Calculated properties

| Crystal | Symmetry | System | Method | Remark | Result | lab value |
|---|---|---|---|---|---|---|
| BPC2 | - | thin film exposing the (110) face, ~11 Å thick ({112} of the parent tetragonal lattice), outermost B replaced by In | PBEsol+D3 | - | VBM depth below vacuum 4.60 eV | - |
| MgAg2 | Cmcm, orthorhombic | - | PET-OMAD-S (machine-learned potential) | - | formation enthalpy -0.19 eV per atom | - |
| WSeTe | - | Nb substituting for W in a sheet, 1 in 12 | vdW-DF-cx | - | calculated maximum gap around the Fermi energy 1.447 eV; calculated gap between the highest occupied and lowest unoccupied levels 0.000 eV | - |
| ordered Cd0.5Mg0.375Zn0.125Te | I-4m2, tetragonal | - | RPBE | - | volume per atom 36.5 A^3/atom | - |
| VPtSi | F-43m, cubic | (110) surface plane, 4.1 Å thick film | PBEsol | - | net magnetization 0.34 μ_B/atom | - |
| ordered Cd0.5Zn0.5O | R3m, rhombohedral | - | PBEsol | - | cell parameter a 3.355 Å; c lattice constant 16.96 Å; density 6.319 g cm⁻³; average nearest-neighbor distance ⟨dNN⟩ 2.012 Å; avg. distance from Cd to its 4 NNs 2.162 Å | - |
| Cd3SeTe2 | Imm2, orthorhombic | (100) surface plane, 9.0 Å thick film | PBE | - | conduction band minimum below the vacuum level 3.91 eV | - |
| Ni2Si (dinickel silicide) | Fm-3m, cubic | (110) surface plane, 9.4 Å thick film | r²SCAN | - | D(E) averaged from about 0.2 eV below to about 0.2 eV above EF 0.490 states/eV per atom | - |
| ordered Sn0.5Si0.5O2 | P321, trigonal | - | r²SCAN | - | density 3.004 g cm⁻³; average nearest-neighbor distance ⟨dNN⟩ 1.743 Å; c lattice constant 9.584 Å; avg. distance from Sn to its 4 NNs 1.933 Å | - |
| HfMoN2O2 | C2/m, monoclinic | - | LAK | doubtful: it includes the strain energy of another functional's geometry | formation enthalpy -1.85 eV per atom | - |
| ordered Ge0.25Si0.75O2 | Immm, orthorhombic | silver on the silicon site (site 1 of 2), sublattice concentration 1/9 | MACE-MPA-0 (machine-learned potential) | - | substitution energy 10.10 eV | - |
| 1T-HfS2 | P-3m1 | sheet, 1 layer | r2SCAN+D3(BJ) | - | VBM depth below vacuum 6.70 eV | - |
| MoSi2C3 | P3m1, trigonal | neutral carbon monovacancy (site 2 of 6), 48 atoms per supercell | revPBE | - | D(E) averaged from about 0.4 eV below to about 0.4 eV above EF 0.291 states/eV per atom | - |
| K4HgP2 | R-3m, rhombohedral | (11-20) surface plane, 11.2 Å thick film | PBEsol | - | surface energy 0.30 J m-2 | - |
| ordered Ba0.5Sr0.5FI | R-3m, rhombohedral | (11-20) surface plane, 4.3 Å thick film | PBEsol | - | calculated Eg (direct) 3.610 eV | - |
| TaMoS2Se2 | P-6m2, hexagonal | - | SCAN | doubtful | D(E) averaged from about 0.4 eV below to about 0.4 eV above EF 0.376 states/eV per atom | - |
| TaSi2 (tantalum disilicide) | I4/mmm, tetragonal | (001) surface plane, 4.1 Å thick film | CHGNet 0.3.0 (machine-learned potential) | - | surface energy 0.82 J m-2 | - |
| ordered HfS0.5Se0.5Te | P3m1, trigonal | - | PBE+D3(BJ) | - | cell parameter a 3.769 Å; c lattice constant 12.61 Å | - |
| rock-salt tin antimonide | Fm-3m, cubic | neutral tin monovacancy, supercell of 32 atoms, under antimony-rich conditions | r²SCAN | - | defect formation enthalpy ΔHf 1.20 eV | - |
| SiGe | P3m1 | Sb substituting for Si (site 2 of 6), 1 in 18 | B3LYP | doubtful: the moment doesn't fit the electron count, so bands are partly filled on this k-mesh | calculated maximum gap around the Fermi energy 0.951 eV; calculated gap between the highest occupied and lowest unoccupied levels 0.000 eV; net magnetic moment of the simulation cell (spin only) 0.504 Bohr magnetons; largest atomic spin magnetic moment 0.032 Bohr magnetons | Si0.5Ge0.5 (alloy, amorphous): optical gap = 1.43 eV (film, hydrogenated a-Si,Ge:H, about 50 at.% Ge, magnetron sputtered, Tauc plot) |
| ScInGa2O6 | R3 | - | MACE-MPA-0+D3(BJ) (machine-learned potential) | - | volume per atom 11.0 A^3/atom | - |
| ordered InP0.2As0.8 | R3m, rhombohedral | - | r²SCAN | - | cell parameter a 4.291 Å; c lattice constant 52.54 Å | - |
| Ta2BP | R-3m, rhombohedral | neutral tantalum monovacancy, 28-atom cell, μi = μi(pure element) | r2SCAN+D3(BJ) | doubtful: it includes the strain energy of another functional's geometry | defect formation enthalpy ΔHf 4.17 eV | - |
| K4Na4O2ICl3 | Amm2 | - | r²SCAN | - | volume per atom 27.4 A^3/atom | - |
| SnSe (tin selenide) | - | thin film exposing the (110) face, t ≈ 11 Å, outermost Se atoms replaced with Te | PBEsol | - | average nearest-neighbor distance ⟨dNN⟩ 2.920 Å; thickness between the outermost atoms 8.858 Å; distance from a substituted site to the nearest host atom in the film 3.003 Å | - |
| K2AlF5 (potassium pentafluoroaluminate) | P4/mmm, tetragonal | - | r²SCAN | - | calculated band gap 7.43 eV | - |
| Pd3Li | Pm-3m, cubic | - | PET-OMat-S (machine-learned potential) | - | formation enthalpy -0.28 eV per atom | - |
| InAs | - | (110) film, about 11 Å thick | PBE | - | calculated band gap 0.57 eV | - |
| bcc Fe | Im-3m | (001) surface, 5.7 Å film | r²SCAN | doubtful: it includes the strain energy of another functional's geometry | surface energy 2.39 J m-2 | Fe (bcc, Im-3m): mean surface energy = 2.1 J/m² |
| MgSc4In2HfO12 | C2, monoclinic | - | MACE-MPA-0+D3(BJ) (machine-learned potential) | - | bulk modulus B 111 GPa | - |
| ordered TiCl1.5Br1.5 | Cm, monoclinic | - | PBE+D3(BJ) | doubtful | D(E) averaged from about 0.2 eV below to about 0.2 eV above EF 0.390 states/eV per atom; DOS spin polarization near EF 99.81 % | - |
| ordered In0.2Ga0.4Al0.4Sb | R3m, rhombohedral | - | MACE-MPA-0 (machine-learned potential) | - | volume per atom 31.0 A^3/atom | - |